Calculated properties

We ran r²SCAN on a neutral Si vacancy in Li2CdSiGe2 [R3m] (24-atom cell, from the pure elements) (remark: doubtful: it includes the strain energy of another functional's geometry) and found that its energy of formation is 0.54 eV.

We ran GGA-PBE on a neutral Cu interstitial in InAlN2 [P3m1] (36-atom cell, from the pure elements) and found that its energy of formation is 3.84 eV.